Computed values

[BLYP] LaIrGe2, (001) film, about 9 Å thick: work function = 3.41 eV
[HSE12] Ba₂Ag₂Sn, thin (010)-oriented layer, ~13 Å thick, indexed on the ordered crystal's axes, outermost Ag replaced by Au (remark: doubtful): work function = 2.81 eV
[HSE06] RhSbS₃, Sn-for-Rh substitution (Sn_Rh) in a sheet, sublattice concentration 1/8 (remark: doubtful): work function = 5.14 eV
[LDA] SrIr2As2 (I4/mmm), (100) surface, 8.1 Å film: work function = 3.83 eV
[PBEsol] Ti₃MoRh₂(110) (P4/mmm), t_film = 6.6 Å: work function = 4.45 eV
[BLYP] Mg₂PdAl(0001) (P6₃/mmc), t_film = 17.2 Å: work function = 2.74 eV
[HSE12s] Fe4Ge (I4/m), (110) surface, 8.7 Å film (remark: doubtful): work function = 3.76 eV
[mBEEF] BaPt₄Si₄, thin (100)-oriented layer, thickness ≈ 13 Å, indices referred to the ordered cell: work function = 4.38 eV
[r2SCAN+SOC] Ti₃W₃Al₂(101̄0) (R32), t_film = 6.1 Å: work function = 4.02 eV
[HSE06] V4Ru4Ni5 (I4/m), (100) surface, 9.2 Å film: work function = 4.25 eV
[r2SCAN] V₂AlN(112̄0) (R3̄m), t_film = 7.1 Å: work function = 3.93 eV
[PBEsol] rhombohedral Ni₃Se₂(0001) (R32), t_film = 14.2 Å: work function = 5.21 eV